| Compound | Space group | System | Theory | Remark | Result |
|---|---|---|---|---|---|
| BaMg3Ga2 | P-1 | neutral v_Ba, 36 atoms per supercell | r2SCAN | - | density of states within about 0.4 eV of the Fermi level 0.480 states/eV per atom |
| Hf2Mo3Cr | R-3m | - | HSE06 | - | density of states within about 0.4 eV of the Fermi level 0.444 states/eV per atom |
| Ta6WC7 | P-1 | - | r2SCAN | - | density of states within about 0.4 eV of the Fermi level 0.329 states/eV per atom |
| Ca3ZnAl3Ge2 | P-62m | neutral Al_Ge, 27 atoms per supercell | optB86b-vdW | - | density of states within about 0.4 eV of the Fermi level 0.319 states/eV per atom |
| TaSnSe2 | P63/mmc | neutral B_i, 32 atoms per supercell | r²SCAN+SOC | doubtful: the cells may differ in a second way, such as a distortion that only some of them made, so their differences needn't come from the stated change | density of states within about 0.4 eV of the Fermi level 0.218 states/eV per atom |
| Mg7In | P-6m2 | Sn_Mg (site 2 of 3), with 1.59% tin | PBEsol | - | density of states within about 0.4 eV of the Fermi level 0.423 states/eV per atom |
| La2Co5B4 | Fmmm | Rh substituting for Co (site 2 of 3), 1 in 15 | r2SCAN | - | density of states within about 0.4 eV of the Fermi level 0.425 states/eV per atom |
| TiPd7 | I4/mmm | - | HSE06 | doubtful | density of states within about 0.4 eV of the Fermi level 0.471 states/eV per atom |
| Ba4Zn3 | R-3m | neutral v_Ba (7-fold site), 28 atoms per supercell | HSE06 | - | density of states within about 0.4 eV of the Fermi level 0.900 states/eV per atom |
| HfPd2Cu | Pmmn | Zr_Hf, 1 in every 8 substituted | r²SCAN+SOC | - | density of states within about 0.4 eV of the Fermi level 0.393 states/eV per atom |
| Hf7ZrC2N2 | C2 | - | OFR2 | - | density of states within about 0.4 eV of the Fermi level 0.443 states/eV per atom |
| SnTe2 | P63mc | Sb_Te (site 1 of 2), 1 in every 16 substituted | LDA | - | density of states within about 0.4 eV of the Fermi level 0.523 states/eV per atom |
| V5S8 | C2/m | P_V (site 1 of 3), with 20% phosphorus | PBEsol | - | density of states within about 0.4 eV of the Fermi level 0.557 states/eV per atom; spin polarisation near the Fermi level 0.51 %; net spin moment of the cell 0.159 μB; largest spin moment on one atom 0.039 μB |
| Fe3Co4NiB4 | Amm2 | Cu substituting for Co (next to 4 B, 2 Co and 9 Fe), 1 in 12 | mBEEF | - | density of states within about 0.4 eV of the Fermi level 0.529 states/eV per atom; spin polarisation near the Fermi level -50.18 %; net spin moment of the cell 36.23 μB; largest spin moment on one atom 2.550 μB |
| ordered Ta8Al0.5Ga0.5 | C2/m | - | BEEF-vdW | - | density of states within about 0.4 eV of the Fermi level 0.946 states/eV per atom |
| ScCuGa2 | Cmcm | Pt_Cu, 1 in every 8 substituted | HSE06 | - | density of states within about 0.4 eV of the Fermi level 0.296 states/eV per atom |
| Ga8Al2N4As5P | Pm | - | PBEsol | - | density of states within about 0.4 eV of the Fermi level 0.113 states/eV per atom; energy of mixing from Ga4AlN2P3 and Ga4AlN2As3 in the R3m structure 3.238 meV/atom |
| AlIn2Ga3As2Sb4 | C222 | - | MVS | - | density of states within about 0.4 eV of the Fermi level 0.333 states/eV per atom |
| Er4Co4B3C | Fmmm | - | HSE06 | - | density of states within about 0.4 eV of the Fermi level 0.305 states/eV per atom; spin polarisation near the Fermi level 28.68 %; largest spin moment on one atom 2.951 μB |
| Ca3PtZn8 | R-3m | - | PBEsol | - | density of states within about 0.4 eV of the Fermi level 0.422 states/eV per atom |
| L12 Pt3In | Pm-3m | - | HSEsol | - | density of states within about 0.4 eV of the Fermi level 0.537 states/eV per atom |
| La2AgBi | P4/mmm | - | AM05 | - | density of states within about 0.4 eV of the Fermi level 0.908 states/eV per atom |
| SrRhAs | P63/mmc | Ba_Sr, 1 in every 8 substituted | mBEEF | - | density of states within about 0.4 eV of the Fermi level 0.755 states/eV per atom |
| Hf2NiSi3 | Fmmm | - | r²SCAN+rVV10 | - | density of states within about 0.4 eV of the Fermi level 0.238 states/eV per atom |